First-principles data

Task: estimate the LAK result for K2SiP2 [Ibam].
Answer: density 2.07 g/cm³ and energy above competing phases -110 meV/atom

Q: What does r2SCAN+rVV10 give for the (101) surface of GeI3 [Pnma]?
A: The surface energy is 0.1 J/m2.

Q: What does hybrid DFT (HSE06) give for RuC4O4F6 [P-1]?
A: The theoretical least direct gap is 2.11 eV.

Task: estimate the DFT (r2SCAN) result for Fe5Pt3 [Cmmm].
Answer: formation energy -0.2 eV/atom

Task: estimate the DFT (r2SCAN) result for Y2CaTe4 [P2/m].
Answer: bulk modulus 35 GPa

Q: What does AFQMC on cohesion (against r2SCAN+rVV10) give for Hg3BeS4 [I-42m]?
A: The correction by AFQMC to the cohesive energy is -0.12 eV per atom.

Task: estimate the the RPA on a reaction (on r2SCAN's orbitals) result for LaTlSe2 [R-3m].
Answer: energy to give off solid Se by the RPA 1.44 eV per Se atom

Q: What does r2SCAN+rVV10 give for Ga2MgTe2S2 [R-3m]?
A: The density is 4.42 g/cm³, the energy above competing phases is -5 meV/atom and the cohesive energy is 3.59 eV/atom.

Task: estimate the DFT (r2SCAN) result for chalcopyrite AlCuTe2 (112) (remark: may be polar).
Answer: surface energy 0.5 J/m2

Task: estimate the DFT (PBEsol) result for VNiGa [P63/mmc].
Answer: largest atomic moment 0.61 μB, magnetisation 0.00 T, size of the spin polarisation at Fermi level 0.00 % and lead of parallel spins over the best other order -6 meV per magnetic atom

Q: What does HSE06, with r2SCAN's spin-orbit correction give for 2H-MoSe2 [P63/mmc]?
A: The theoretical band gap in the cell is 1.47 eV.
When it is measured, the band gap is 1.1 eV (layer-type).

Task: estimate the DD-r2SCANH with spin-orbit coupling result for YInP2O8 [I-4m2].
Answer: excess of the least direct gap over the band gap by DD-r2SCANH 0.00 eV

Task: estimate the r2SCAN+rVV10 result for SnPd2Ba [Pmmn].
Answer: theoretical band gap 0.0 eV

Task: estimate the DFT (r2SCAN) result for BeAg2SiSe4 [I-4].
Answer: shear modulus 19 GPa and Young's modulus 52 GPa

Q: What does r2SCAN+rVV10 give for C6H4BO2Br [C2/c]?
A: The density is 2.06 g/cm³, the energy above competing phases is 245 meV/atom and the cohesive energy is 5.36 eV/atom.

Q: What does DFT (r2SCAN) give for Ni7Pd3 [C2/m]?
A: The shear modulus is 81 GPa and the Young's modulus is 214 GPa.